Computed values

TaFe2Ru9Ga2Al4 in C2/m / r2SCAN meta-GGA / shear modulus 124 GPa / Young's modulus 315 GPa